Compound; Space group; Case; Method; Theoretical bandgap energy [eV]
TaCoNiAl; No. 216; (110)-oriented surface, 8.3 Å thick film; HSE; 0.0
FePdNi3; P-1; (001) surface, 10.7 Å film; HSE; 0.0